Computed values

Formula; Space group; Case; Functional; C_Q(⁶⁷Zn) [MHz]; Nuclear quadrupole coupling asymmetry η; Spin-up minus spin-down electron count in the atom's Voronoi cell [electrons]; Spin-up minus spin-down s occupation in the atom's PAW sphere [electrons]; N_p↑ − N_p↓ in the atom's PAW sphere [electrons]; Integrated d spin density inside the atomic PAW sphere [electrons]
monoclinic indium gallium zinc oxide; #10; vacant In site neighboring W replacing In, Ga and Zn ordered in rows, charge +1, spin 1/2, on the In site with 6 O at a mean 2.19 Å and the In site with 6 O at a mean 2.19 Å, about C1 symmetry, nucleus: Zn with 5 O at 1.97 to 2.20 Å, 2.02 Å from the atom with the most spin; HSE06; -6.49; 0.80; 0.006; -0.004; -0.004; 0.014